DFT results

| Compound | Symmetry | Case | Method | Remark | Result |
|---|---|---|---|---|---|
| surface step Al(C2H5)* + H* → Al* + C2H6* on a NiAl(110) surface terminated by both Al and Ni | - | - | harmonic transition-state theory on r2SCAN+rVV10//rev-vdW-DF2 | the same calculation in rev-vdW-DF2 missed its lab check on barriers | log10 of the forward rate constant in s⁻¹ (200 °C, per site at unit coverages) -6.8; log10 of the forward rate constant in s⁻¹ (300 °C, per site at unit coverages) -3.3; log10 of the forward rate constant in s⁻¹ (400 °C, per site at unit coverages) -0.9; log10 of the backward rate constant in s⁻¹ (300 °C, per site at unit coverages) 3.9 |
| gaseous ZrMe3 | - | - | ωB97M-V//PBE0-D3(BJ) | - | ground-state spin multiplicity 2 |
| reaction Si3H8* + Cl* → SiH3SiH2SiH2* + HCl* on Mo/Si-terminated tetragonal MoSi2(110) | - | - | harmonic transition-state theory on RPBE//rev-vdW-DF2 | a bond is so stretched that an adsorbate may be little more than its pieces | log10 of the backward rate constant in s⁻¹ (300 °C, per site at unit coverages) 11.8 |
| bare W(110) | - | reaction HfCl4 → HfCl3* + Cl* at a full inhibitor layer of pyridine (bound by pyridine → C5H4N* + ½ H2; 4.7 per nm²), less one molecule per cell,, 1.48 nm² cell, gas at 10 Pa | transition-state theory on optB88-vdW//r2SCAN+rVV10 | not checked against measurements; a higher saddle may lie on the way; the inhibitors move aside, over an unknown barrier; with estimated vibrations | Arrhenius activation energy of the reaction from the adsorbed state (250 °C) 1.57 eV; log10 of the rate constant of the reaction from the adsorbed state in s⁻¹ (250 °C) -2.1; log10 of the reverse rate constant in s⁻¹ (250 °C) 10.8; log10 of the forward rate per site in s⁻¹, ignoring the reverse reaction (250 °C) -2.1 |
| bare W(110) versus amorphous Si3N4 with 4.3 NH2 and 4.3 NH per nm² | - | initial uptake of MoCl5 after the inhibitor C6H6 (100 Pa; a full layer wherever it stays), precursor at 10 Pa | transition-state theory on optB88-vdW//r2SCAN+rVV10 (no better than guessing on published processes) | r2SCAN+rVV10 missed its lab check on sticking probabilities; first steps on ideal surfaces, not a film's selectivity; one patch of a glass that a learned potential made; the slab has a lower form; this approach missed its lab check on selectivity; uptake on Si3N4 may be too high; uptake on W(110) is rough | log10 of the uptake rate on W(110) over that on Si3N4 (400 °C) -5.9 |
| bare rutile TiO2(110) | - | ordered monolayer of the thiol C18H38S (R-SH → RS* + H*, R = octadecyl, H* on a surface anion), grafting density 2.61 molecules/nm², 1 per simulation cell | r2SCAN+rVV10 on rev-vdW-DF2 geometries | this kind of calculation missed its lab check; sensitive to the slab's thickness; such changes were mostly too negative | change in work function on coating (the step in the vacuum level, with no band bending) -0.68 eV |
| a-HfO2 with a surface OH coverage of 6.7 per nm² | - | reaction Hf(NMe2)4 → HfC8H24N4(H)* (in which the surface's O-H bond parts, with what it took from the surface in brackets; Hf(NMe2)4 = tetrakis(dimethylamido)hafnium) at a full inhibitor layer of aniline (bound by aniline + OH* → C6H6N* + H2O; 4.2 per nm²), less one molecule per cell,, 10 Pa gas pressure, 1.19 nm² cell | transition-state theory on rev-vdW-DF2//r2SCAN+rVV10 | not checked against measurements; from a constrained structure, not a true saddle; one patch of a glass that a learned potential made; the product can fall back, so it assumes a further step that takes 1 s; with estimated vibrations | log10 of the net rate per site in s⁻¹, ignoring competing reactions (150 °C) -10.4; log10 of the net rate per site in s⁻¹, ignoring competing reactions (250 °C) -12.4; log10 of the net rate per site in s⁻¹, ignoring competing reactions (350 °C) -13.8 |
| aqueous cleavage of the Sn-O bond of Sn(OH)3-OGa(OH)2(H2O) (a cluster model of an oxide of In, Ga, Zn or Sn, such as IGZO or ITO) by HF with H3O⁺ | - | pathway with the new ligand coordinating to the metal first, 3 additional explicit waters, preformed etchant complex at 1 mol/L | ωB97M-V/SMD//B3LYP-D4 | this method missed its lab check; the metal has fewer neighbors than in many solids, so may react far more easily than its film; the metal may hold too few waters; ωB97M-V's barriers on metals are below measured ones; forms with a further bridge, which can be much lower, were left out | gas-phase electronic part of the Gibbs energy barrier at 25 °C 93.4 kJ/mol; continuum solvation part of the Gibbs energy barrier at 25 °C -34.9 kJ/mol; zero-point part of the Gibbs energy barrier at 25 °C -2.7 kJ/mol; thermal enthalpy part of the Gibbs energy barrier at 25 °C -3.1 kJ/mol; entropic (-TΔS) part of the Gibbs energy barrier at 25 °C 5.3 kJ/mol |
| H–O bond scission of OH* to H* + O* over Cu(111) | - | - | harmonic transition-state theory on r2SCAN+rVV10//rev-vdW-DF2 | the same calculation in rev-vdW-DF2 missed its lab check on barriers | log10 of the forward rate constant in s⁻¹ (200 °C) -3.5; log10 of the forward rate constant in s⁻¹ (300 °C) -0.6; log10 of the forward rate constant in s⁻¹ (400 °C) 1.4; log10 of the backward rate constant in s⁻¹ (300 °C, per site at unit coverages) 3.4 |
| Si2N2O | Cmc21 | vacancy of O next to a vacancy of Si, charge -1, spin 1/2, about C1 symmetry, nucleus: N with 2 Si at 1.69 Å, with the most spin | r2SCAN on HSE06 geometries | in a test radical the isotropic part was over 25% off the all-electron value | isotropic ¹⁴N hyperfine coupling a 68.6 MHz; axial ¹⁴N hyperfine coupling b (A∥ = a + 2b) 35.0 MHz |
| gas-phase reaction Ni(MeCp)2 + HF → Ni(MeCp)F + MeCpH | - | - | PBE0-D3(BJ) | not checked against measurements | reaction enthalpy at 298 K 57.3 kJ/mol; reaction entropy at 298 K and 1 bar 43 J/(mol K) |
| zinc-blende silicon carbide | - | Ti incorporated on the Si sublattice, neutral charge state | PBEsol | from a small supercell, whose images affect the defect strongly | distance from Ti to C (the 4 nearest C) 1.99 Å; stretching force constant between Ti and C (the 4 nearest C) 12.0 eV/Å² |